With DFT (r2SCAN), we obtain for C6H6N4S2 (P21/c) a bandgap (r2SCAN, SOC not included) of 2.90 eV. Calculations on HgBeSe2 (I-42d) with DFT (r2SCAN) yield a bandgap (r2SCAN, SOC not included) of 1.37 eV. With DFT (r2SCAN), we obtain for GaPSe$_{4}$ (C2/c) a bandgap (r2SCAN, SOC not included) of 1.43 eV. Calculations on AcRhTeO$_{6}$ (P312) with DFT (r2SCAN) yield a bandgap (r2SCAN, SOC not included) of 2.45 eV. With DFT (r2SCAN), we obtain for Na$_{2}$SnTeS$_{4}$ (I$\bar{4}$) a bandgap (r2SCAN, SOC not included) of 2.02 eV. With DFT (r2SCAN), we obtain for NaLaHgF$_{6}$ (P3) a bandgap (r2SCAN, SOC not included) of 3.99 eV. With DFT (r2SCAN), we obtain for ordered Ba$_{0.75}$Sr$_{0.25}$Te (Cmmm) a bandgap (r2SCAN, SOC not included) of 1.97 eV. Calculations on C$_{14}$H$_{12}$ClNO$_{3}$S (P$\bar{1}$) with DFT (r2SCAN) yield a bandgap (r2SCAN, SOC not included) of 3.73 eV. With DFT (r2SCAN), we obtain for MgI$_{2}$·2H$_{2}$O (C2/m) a bandgap (r2SCAN, SOC not included) of 4.50 eV. Calculations on H5As3O10 (P-1) with DFT (r2SCAN) yield a bandgap (r2SCAN, SOC not included) of 4.22 eV. Calculations on Si$_{3}$CCl$_{8}$ (P$\bar{1}$) with DFT (r2SCAN) yield a bandgap (r2SCAN, SOC not included) of 4.99 eV. Calculations on KIn(TeO$_{3}$)$_{2}$ (Pnma) with DFT (r2SCAN) yield a bandgap (r2SCAN, SOC not included) of 3.35 eV. Experimentally, Bi2SnS4 (hexagonal) has a band gap of 0.54 eV. Calculations on Bi$_{2}$SnS$_{4}$ (C2/m) with DFT (r2SCAN) yield a bandgap (r2SCAN, SOC not included) of 0.57 eV. Calculations on rubidium dihydrogen phosphate (I$\bar{4}$2d) with DFT (r2SCAN) yield a bandgap (r2SCAN, SOC not included) of 6.21 eV. Calculations on C$_{9}$H$_{21}$P (P$\bar{1}$) with DFT (r2SCAN) yield a bandgap (r2SCAN, SOC not included) of 4.80 eV. Calculations on Li$_{2}$GaBO$_{4}$ (I$\bar{4}$) with DFT (r2SCAN) yield a bandgap (r2SCAN, SOC not included) of 5.35 eV.